According to LDA, tetragonal LiSc (P4/mmm) (m/n superlattice, m = 1, n = 1) has a DOS within ~0.4 eV of E_F of 1.112 states/eV per atom.
According to PBEsol, hexagonal In (P63/mmc) has a DOS within ~0.4 eV of E_F of 0.455 states/eV per atom.
According to rev-vdW-DF2, monoclinic PdBrCl (P2/c) (m/n superlattice, m = 2, n = 2) (remark: doubtful) has a direction-averaged hole mass m_h (harmonic mean) of 2.034 m0.
According to PBEsol, tetragonal TaN (I41md) has a direction-averaged hole mass m_h (harmonic mean) of 0.173 m0.
According to HSE06, an atomically thin sheet of InS (bilayer, one layer rotated by 180°, S at the hollow site) has a calculated bandgap of 2.19 eV.
According to MACE-MPA-0 (machine-learned potential), trigonal Ag2GaAlO4 (P-3m1) has a bulk elastic modulus of 148 GPa.
At the revPBE level, orthorhombic TiNbCuRuAl4 (Pmm2) (m/n superlattice, m = 1, n = 1) shows a V/N of 15.5 A^3/atom.
According to mBJ, monoclinic Ga2ScAlAs4 (Pm) (m/n superlattice, m = 1, n = 1) has a CBM effective mass of 0.11 m0.
According to LDA, an atomically thin sheet of Sb2SeTe2 (180°-twisted bilayer with Se directly above non-interfacial Te) (remark: doubtful) has an ionisation energy of 4.47 eV.
According to SCAN, trigonal Mg3O2S (P-3m1) (remark: doubtful: it includes the strain energy of another functional's geometry) has a formation energy of -2.38 eV atom⁻¹.
According to PBEsol, CdZnSeS (P3m1) has a formation energy of -0.62 eV atom⁻¹.
At the MACE-MPA-0 (machine-learned potential) level, a sheet of HfSe2 (remark: doubtful: it includes the strain energy of another functional's geometry) shows a formation energy of -1.19 eV atom⁻¹.